{"compound": "Cl on O's site in amorphous InGaZnO4", "system": "at an O site originally bonded to Ga at 1.83 Å, Zn at 1.93 Å, Zn at 1.96 Å, Fermi level at the conduction band minimum, against ½Cl2 and ½O2", "method": "HSE06 (relaxed in HSE06)", "remark": "a learned potential made the glass; not checked against measurements; one site in one model", "formation energy in charge state +1 [eV]": 1.04}
{"compound": "Ru(101̄5) with adsorbed CH₃CNC", "method": "optB88-vdW//rev-vdW-DF2", "remark": "the same calculation in rev-vdW-DF2 missed its lab check", "E_form (ref. CH₄(g), NH₃(g), H₂(g)) [eV]": 2.73}
{"compound": "CHC adsorbed on Si-terminated IrSi(011) (axes b < a < c)", "method": "r²SCAN+rVV10//rev-vdW-DF2", "remark": "the same calculation in rev-vdW-DF2 missed its lab check", "formation energy relative to CH₄(g) and H₂(g) [eV]": 3.27}
{"compound": "a-InGaZnO (In:Ga:Zn = 5:1:6) with one O atom replaced by F", "system": "average over sites, Fermi energy at the conduction band bottom, with respect to ½F₂ and ½O₂", "method": "r²SCAN", "remark": "a learned potential made the glass; not checked against measurements; some sites trap no further electrons", "formation energy in charge state +1 [eV]": -1.50}